{"compound": "BaCaMgZn", "space_group": "F-43m", "system": "neutral Ca-on-Mg antisite, 32-atom cell", "method": "DFT-PBEsol", "density of states within about 0.4 eV of the Fermi energy [states/eV per atom]": 0.863}